Calculated properties

crystal & symmetry & theory & mean bond length between the Zn site and its 2 nearest neighbours [angstrom] \\
\hline
C$_{2}$N$_{2}$S$_{2}$Zn & C2/m, No. 12 & r²SCAN+rVV10 & 1.952 \\